Computed values

scheelite-type NaO4I, (001) surface, 8.8 Å thick film
functional: r2SCAN meta-GGA
VBM depth below vacuum: 8.71 eV

wurtzite indium phosphide [P63mc], (10-10) surface, 10.8 Å thick film
functional: DFT (PBEsol)
VBM depth below vacuum: 5.15 eV
observed: InP (phase not stated): ionisation energy = 5.69 eV (photothreshold)

ordered Hf0.5Zr0.5O2 [Pc], (010) surface, 5.0 Å thick film
functional: DFT-LDA
VBM depth below vacuum: 7.38 eV

cadmium sulphide [P63mc], (10-10) surface, 10.9 Å thick film
functional: DFT (PBE)
VBM depth below vacuum: 5.77 eV
observed: CdS (phase not stated): ionisation energy = 7.26 eV (photothreshold)

vacancy-ordered double perovskite rubidium hexabromostannate [Fm-3m], (111) surface, 19.1 Å thick film
functional: DFT (PBE)
VBM depth below vacuum: 6.38 eV

indium aluminum selenide In2AlSe3, freestanding sheet
functional: PBE+D3
VBM depth below vacuum: 5.80 eV

GeSi7 [Cmm2], (010) surface, 19.0 Å film, hydrogen-capped
functional: DFT (PBE)
VBM depth below vacuum: 4.38 eV

copper aluminum iodide CuAlI4 [C2/m], freestanding sheet, 1-layer-thick film
functional: DFT (PBE)
VBM depth below vacuum: 4.23 eV